Within r²SCAN, AlRuTi (space group I4mm) is found to have an in-plane Drude plasma frequency of 2.367 eV, an intraband plasma frequency ω$_p$ (E ∥ c) of 2.213 eV, a ρ × λ (directional average) of 33.20 10⁻¹⁶ Ω m², an ab-plane ρ × λ of 30.91 10⁻¹⁶ Ω m², a ρλ product along [001] of 39.00 10⁻¹⁶ Ω m² and a polycrystalline Poisson's ratio ν (Hill average) of 0.273.